First-principles data

Task: estimate the r²SCAN result for bromine on the sulfur site (site 5 of 5) in MgZn₅S₅Te (P3m1) (1-in-15 replacement).
Answer: cell parameter a 3.977 Å, c 19.42 Å, average distance from the impurity site to the 4 nearest atoms 2.704 Å and per-atom volume change ΔV/V0 2.946 %

Task: estimate the r²SCAN result for vanadium on the manganese site in LaYMn₄Si₄ (lanthanum yttrium manganese silicide) (P4/mmm) (1-in-12 replacement) (remark: doubtful: the cells may be in different spin or electronic states, so their differences needn't come from the stated change).
Answer: substitution energy -0.73 eV

Q: What does PBEsol give for a (11-20) slab of Eu-Cd-Pb compound EuCdPb (P6₃mc) (7.5 Å slab)?
A: The specific surface energy is 0.79 J m⁻².

Task: estimate the LDA result for a neutral vacant molybdenum site (next to 3 C and 3 N) in TiMo₃C₂N₂ (P-6m2) (32-atom simulation cell, with respect to the elemental phases) (remark: doubtful: it includes the strain energy of another functional's geometry).
Answer: defect formation enthalpy ΔHf 3.52 eV

Task: estimate the r²SCAN result for a (110) film of Ca₄Al₂N (calcium aluminum nitride) (about 8 Å thick, orientation given in the ordered crystal's axes, with strontium in place of the outermost calcium).
Answer: workfunction 2.42 eV

Task: estimate the HSE12s result for a (11-20) slab of Fe-Pt-Ni compound Fe₂PtNi (R-3m) (7.8 Å slab).
Answer: workfunction 4.37 eV

Task: estimate the vdW-DF2 result for Mg6Ir2Rh (P-3m1).
Answer: N(E) within ~0.2 eV of EF 0.322 states/eV per atom

Q: What does PBEsol+SOC give for a sheet of MnPd₂O₆ (manganese palladium oxide) (P-31m) (1-layer-thick film)?
A: The largest atomic spin magnetic moment is 2.714 μB and the maximum on-site orbital magnetic moment (absolute value) is 0.020 μB.

Q: What does r²SCAN+D3(BJ) give for Y₂I₃ (yttrium iodide) (C2/m)?
A: The calculated largest energy gap near the Fermi level is 0.661 eV and the calculated gap between the highest occupied and lowest unoccupied levels is 0.661 eV.

Q: What does PBEsol give for neutral tantalum on the tungsten site (site 3 of 3) in Ta₂W₃MoN₆ (tantalum tungsten molybdenum nitride) (Cm) (36-atom simulation cell, with respect to the elemental phases)?
A: The defect formation enthalpy ΔHf is -1.96 eV.

Q: What does PBEsol give for a (001) slab of Ag-Al compound Ag₈Al₃ (C2/m) (10.1 Å slab)?
A: The N(E) within ~0.2 eV of EF is 0.297 states/eV per atom.

Task: estimate the HSE06 result for Sc₃BC₃ (110) (P4/mmm) (11.7 Å slab) (remark: doubtful: it includes the strain energy of another functional's geometry).
Answer: specific surface energy 1.20 J m⁻²

Q: What does PBEsol give for a (110) slab of TiRu₅Si₄ (titanium ruthenium silicide) (P4/mmm) (8.3 Å slab)?
A: The specific surface energy is 2.05 J m⁻².

Q: What does MACE-MPA-0 (machine-learned potential) give for a (100) slab of SrAg₂GaGe (strontium silver gallium germanide) (I4mm) (4.5 Å slab)?
A: The specific surface energy is 0.71 J m⁻².

Task: estimate the SevenNet-0 (machine-learned potential) result for sulfur on the chlorine site (2-fold site) in H₈CdCuO₄Cl₄ (P-1) (1-in-12 replacement).
Answer: substitution energy 1.78 eV

Task: estimate the HSE06 result for a neutral vacant zinc site (next to 12 Zn) in Zn-Al compound Zn₇Al (Fm-3m) (32-atom host supercell, Al-rich regime) (remark: doubtful: it includes the strain energy of another functional's geometry).
Answer: defect formation enthalpy ΔHf 0.30 eV

Task: estimate the SevenNet-l3i5 (machine-learned potential) result for a (11-20) slab of InSnSb (indium tin antimonide) (P3m1) (10.7 Å slab).
Answer: specific surface energy 0.31 J m⁻²

Q: What does r²SCAN+D3(BJ)-ATM give for the (100) surface of In4GaAs5 (I-4m2) (8.5 Å film) (remark: doubtful: it includes the strain energy of another functional's geometry)?
A: The specific surface energy is 0.68 J m⁻².

Task: estimate the HSE06 result for a (110) slab of Nb-Ru-Al compound Nb₂Ru₃Al (P4/mmm) (8.8 Å slab) (remark: doubtful: it includes the strain energy of another functional's geometry).
Answer: specific surface energy 2.24 J m⁻²

Q: What does HSE06 give for a (001) slab of Mo-Ru-Al compound MoRu₆Al₅ (Immm) (6.3 Å slab) (remark: doubtful: it includes the strain energy of another functional's geometry)?
A: The specific surface energy is 2.49 J m⁻².

Q: What does HSE06 give for hafnium on the yttrium site (site 2 of 3) in LaY₅N₆ (lanthanum yttrium nitride) (C2/m) (1-in-20 replacement)?
A: The substitution energy is -0.37 eV.

Q: What does HSE06 give for the (100) surface of Mn2FeCo (I4/mmm) (5.2 Å film)?
A: The calculated band gap is 0.00 eV.

Task: estimate the PBEsol result for a (001) slab of Au-In compound AuIn (Cmcm) (10.7 Å slab).
Answer: N(E) within ~0.2 eV of EF 0.392 states/eV per atom

Task: estimate the r²SCAN+SOC result for the Ti-Mo-Cu compound Ti₃MoCu₂ (P4/mmm).
Answer: N(E) within ~0.2 eV of EF 1.150 states/eV per atom